DFT results

Compound; Space group; Method; Interband ε2 (3 eV); Interband ε2 (5 eV)
BaPtSb; No. 194; r²SCAN+rVV10; 3.9; 6.1
Ag2AuZr; No. 119; r²SCAN; 8.6; 9.6